titanium monoaluminide [I4_1/amd, No. 141] / DFT-r2SCAN / mean interband ε2 from 800 to 2500 nm: 36
ordered Mg0.9375Zn0.0625 [P-6m2, No. 187] / DFT-r2SCAN / mean interband ε2 from 800 to 2500 nm: 77
Ba4Ir3Ag [Pm] / DFT-r2SCAN / mean interband ε2 from 800 to 2500 nm: 23
Sn2AuPd3 [P-3m1, No. 164] / DFT-r2SCAN / mean interband ε2 from 800 to 2500 nm: 28
BiSc6As2S3 [C2/m, No. 12] / DFT-r2SCAN / mean interband ε2 from 800 to 2500 nm: 12
Ba2Pd6SnP [R-3m] / DFT-r2SCAN / mean interband ε2 from 800 to 2500 nm: 24
D0c AlPt3 / DFT-r2SCAN / mean interband ε2 from 800 to 2500 nm: 38
PtPd3Sc [C2/m, No. 12] / DFT-r2SCAN / mean interband ε2 from 800 to 2500 nm: 40
PdLaSbH [P3m1, No. 156] / DFT-r2SCAN / mean interband ε2 from 800 to 2500 nm: 18
ordered W0.5Mo0.5B [I4_1md, No. 109] / DFT-r2SCAN / mean interband ε2 from 800 to 2500 nm: 52
PtIrBa2N [P4/mmm, No. 123] / r2SCAN+rVV10 / mean interband ε2 from 800 to 2500 nm: 11
Pa2CH2 [P-3m1, No. 164] / DFT-r2SCAN / mean interband ε2 from 800 to 2500 nm: 27
Al2RuSc [P2_1/m, No. 11] / DFT-r2SCAN / mean interband ε2 from 800 to 2500 nm: 32
Sc4GaAsSe2 [P2/m] / DFT-r2SCAN / mean interband ε2 from 800 to 2500 nm: 22
Ca2AuSi3 [Fmmm] / DFT-r2SCAN / mean interband ε2 from 800 to 2500 nm: 16
TaTiTe4 [P-3m1, No. 164] / r2SCAN+rVV10 / mean interband ε2 from 800 to 2500 nm: 20
Zn6Pd5Ni [Cmmm, No. 65] / DFT-r2SCAN / mean interband ε2 from 800 to 2500 nm: 14
Au6Zn2Al [C2/m] / DFT-r2SCAN / mean interband ε2 from 800 to 2500 nm: 46
CuAu5Si [P4/mmm] / DFT-r2SCAN / mean interband ε2 from 800 to 2500 nm: 30
PdRh3Si2 [Pmc2_1, No. 26] / DFT-r2SCAN / mean interband ε2 from 800 to 2500 nm: 46
La2YScSb4 [P2/m] / r2SCAN+rVV10 / mean interband ε2 from 800 to 2500 nm: 11
Ga3Ca4Si [Pmm2, No. 25] / DFT-r2SCAN / mean interband ε2 from 800 to 2500 nm: 14
ZrCu3Se4 [Amm2, No. 38] / DFT-r2SCAN / mean interband ε2 from 800 to 2500 nm: 6.0
Ni2Sc5 [Ibam, No. 72] / DFT-r2SCAN / mean interband ε2 from 800 to 2500 nm: 29
V2Ti3B6 [Cmmm, No. 65] / DFT-r2SCAN / mean interband ε2 from 800 to 2500 nm: 24
Pt6Rh5Nb [Immm, No. 71] / DFT-r2SCAN / mean interband ε2 from 800 to 2500 nm: 91
YScP [I4/mmm] / DFT-r2SCAN / mean interband ε2 from 800 to 2500 nm: 16
Sn3AlSr [I4mm, No. 107] / DFT-r2SCAN / mean interband ε2 from 800 to 2500 nm: 14
Ag2NdSi2 [I4/mmm, No. 139] / DFT-r2SCAN / mean interband ε2 from 800 to 2500 nm: 25
IrCu2S4 [Imma, No. 74] / DFT-r2SCAN / mean interband ε2 from 800 to 2500 nm: 21
MnNi2Ge [Cmcm, No. 63] / DFT-r2SCAN / mean interband ε2 from 800 to 2500 nm: 28
Nb3CSe3 [P2_1/m, No. 11] / DFT-r2SCAN / mean interband ε2 from 800 to 2500 nm: 23